Q: What does transition-state theory on r²SCAN+rVV10 give for the reaction O-[C3H9Si]* + Ru(EtCp)2 → O-Ru(EtCp)* + [C3H9Si]EtCp (Ru(EtCp)2 = bis(ethylcyclopentadienyl)ruthenium) at a full inhibitor layer of (dimethylamino)trimethylsilane (bound by SiMe3(NMe2) + H* → SiC3H9* + C2H7N; 3.1 per nm²), less one molecule per cell, on hydroxylated (-111) surface of monoclinic HfO2 with terminal and bridging OH coverages of 2.3 and 2.3 nm⁻², respectively (1.31 nm² cell, gas at 10 Pa) (remark: not checked against measurements; from a constrained structure, not a true saddle; the final products' energy is unknown; the reference layer relaxed to a lower form; with estimated vibrations)?
A: The log10 of the net rate per site in s⁻¹, ignoring competing reactions (150 °C) is -47.9, the log10 of the net rate per site in s⁻¹, ignoring competing reactions (250 °C) is -39.0 and the log10 of the net rate per site in s⁻¹, ignoring competing reactions (350 °C) is -32.9.

Task: estimate the transition-state theory on rev-vdW-DF2//r²SCAN+rVV10 result for the reaction ZrCp(NMe2)3 → Zr(NMe2)3* + C5H5* (ZrCp(NMe2)3 = (cyclopentadienyl)tris(dimethylamido)zirconium) on clean (100) surface of TiN (1.16 nm² cell, gas at 10 Pa) (remark: this method missed its lab check on sticking probabilities; crowded by its periodic images; from a constrained structure, not a true saddle; the product can fall back, so it assumes a further step that takes 1 s; with estimated vibrations).
Answer: log10 of the net rate per site in s⁻¹, ignoring competing reactions (150 °C) -0.8, log10 of the net rate per site in s⁻¹, ignoring competing reactions (250 °C) -1.9, log10 of the net rate per site in s⁻¹, ignoring competing reactions (350 °C) -4.5 and log10 of the net rate per site in s⁻¹, ignoring competing reactions (450 °C) -6.3

Q: What does transition-state theory on rev-vdW-DF2//r²SCAN+rVV10 give for the reaction Ru(EtCp)2 → C14H17Ru* + H* (by C-H scission; Ru(EtCp)2 = bis(ethylcyclopentadienyl)ruthenium) at a full inhibitor layer of (dimethylamino)trimethylsilane (bound by SiMe3(NMe2) → SiC5H14N* + ½ H2; 1.9 per nm²) on bare Cu(110) slab (1.08 nm² cell, gas at 10 Pa) (remark: not checked against measurements; assumes that the H is carried off; with estimated vibrations)?
A: The log10 of the net rate per site in s⁻¹, ignoring competing reactions (150 °C) is -15.1, the log10 of the net rate per site in s⁻¹, ignoring competing reactions (250 °C) is -12.3 and the log10 of the net rate per site in s⁻¹, ignoring competing reactions (350 °C) is -10.5.

Task: estimate the transition-state theory on optB88-vdW//r²SCAN+rVV10 result for the reaction [C4H9S]* + HfCp(OMe)3 → OMe* + [C4H9S]Hf(C5H5)(OMe)2 (HfCp(OMe)3 = (cyclopentadienyl)trimethoxohafnium) at a full inhibitor layer of butanethiol (bound by BuSH → C4H9S* + ½ H2; 6.1 per nm²), less one molecule per cell, on bare W(110) slab (1.48 nm² cell, gas at 10 Pa) (remark: not checked against measurements; from a constrained structure, not a true saddle; the final products' energy is unknown; the reference layer relaxed to a lower form; with estimated vibrations).
Answer: log10 of the net rate per site in s⁻¹, ignoring competing reactions (150 °C) -41.5, log10 of the net rate per site in s⁻¹, ignoring competing reactions (250 °C) -35.0 and log10 of the net rate per site in s⁻¹, ignoring competing reactions (350 °C) -30.6

Task: estimate the transition-state theory on r²SCAN+rVV10 result for the reaction O-H* + Y(MeCp)3 → O-Y(MeCp)2* + MeCpH (Y(MeCp)3 = tris(methylcyclopentadienyl)yttrium) at a full inhibitor layer of (dimethylamino)trimethylsilane (bound by SiMe3(NMe2) + H* → SiC3H9* + C2H7N; 2.8 per nm²), less one molecule per cell, on amorphous SiO2 with 4.1 OH per nm² (1.45 nm² cell, gas at 10 Pa) (remark: not checked against measurements; one patch of a glass that a learned potential made; the slab has a lower form; with estimated vibrations).
Answer: log10 of the net rate per site in s⁻¹, ignoring competing reactions (150 °C) -2.2, log10 of the net rate per site in s⁻¹, ignoring competing reactions (250 °C) -2.4 and log10 of the net rate per site in s⁻¹, ignoring competing reactions (350 °C) -2.5

Q: What does transition-state theory on optB88-vdW//r²SCAN+rVV10 give for the reaction Hf(NMe2)4 → Hf(NMe2)3* + NMe2* (Hf(NMe2)4 = tetrakis(dimethylamido)hafnium) at a full inhibitor layer of (dimethylamino)dimethyl(octyl)silane (bound by SiMe2(nOct)(NMe2) → SiC12H28N* + ½ H2; 1.9 per nm²), less one molecule per cell, on bare Ru(0001) slab (1.57 nm² cell, gas at 10 Pa) (remark: not checked against measurements; the product can fall back, so it assumes a further step that takes 1 s; the reference layer relaxed to a lower form; with estimated vibrations)?
A: The log10 of the net rate per site in s⁻¹, ignoring competing reactions (150 °C) is -21.5, the log10 of the net rate per site in s⁻¹, ignoring competing reactions (250 °C) is -21.2 and the log10 of the net rate per site in s⁻¹, ignoring competing reactions (350 °C) is -21.0.

Task: estimate the transition-state theory on rev-vdW-DF2//r²SCAN+rVV10 result for the reaction O-H* + ZnEt2 → O-ZnEt* + C2H6 (ZnEt2 = diethylzinc) at a full inhibitor layer of aniline (bound by aniline + OH* → C6H6N* + H2O; 4.5 per nm²), less one molecule per cell, on amorphous Al2O3 with 7.2 OH per nm² (1.11 nm² cell, gas at 10 Pa) (remark: not checked against measurements; crowded by its periodic images; one patch of a glass that a learned potential made; the slab has a lower form; with estimated vibrations).
Answer: log10 of the net rate per site in s⁻¹, ignoring competing reactions (150 °C) -8.2, log10 of the net rate per site in s⁻¹, ignoring competing reactions (250 °C) -7.0 and log10 of the net rate per site in s⁻¹, ignoring competing reactions (350 °C) -6.2